{"formula": "Mg2Zn2N2IBr", "sg": "Pbca", "xc": "r2SCAN+rVV10", "ΔE_f [eV atom⁻¹]": -0.78}
{"formula": "rhombohedral Hf2Te3", "sg": "R-3", "xc": "r2SCAN+rVV10", "ΔE_f [eV atom⁻¹]": -0.91}
{"formula": "monoclinic Li2MgSiS4", "sg": "Pc", "xc": "r2SCAN+rVV10", "ΔE_f [eV atom⁻¹]": -1.34}
{"formula": "Li2BeSiS4", "sg": "P-42c", "xc": "DFT-HSE06", "ΔE_f [eV atom⁻¹]": -1.14}
{"formula": "monoclinic Ge2IrReS2", "sg": "Pm", "xc": "r2SCAN+rVV10", "ΔE_f [eV atom⁻¹]": -0.36}
{"formula": "cubic LaPtSb", "sg": "F-43m", "xc": "r2SCANh", "ΔE_f [eV atom⁻¹]": -1.39}
{"formula": "tetragonal KCu6Se2", "sg": "P4/mmm", "xc": "DFT-r2SCAN", "ΔE_f [eV atom⁻¹]": -0.32}
{"formula": "cubic Mg3NiO4", "sg": "Pm-3m", "xc": "r2SCAN+U+rVV10", "ΔE_f [eV atom⁻¹]": -2.61}
{"formula": "monoclinic Tl2PdAs4Se6S2", "sg": "C2/m", "xc": "r2SCAN+rVV10", "ΔE_f [eV atom⁻¹]": -0.24}
{"formula": "alpha-silver orthovanadate", "xc": "r2SCAN+U", "ΔE_f [eV atom⁻¹]": -1.21}
{"formula": "monoclinic NaAgCu2O4", "sg": "C2/m", "xc": "DFT-HSE06", "ΔE_f [eV atom⁻¹]": -0.61}
{"formula": "cubic Cs2AlRe(CN)6", "sg": "Fm-3m", "xc": "r2SCAN+rVV10", "ΔE_f [eV atom⁻¹]": -0.46}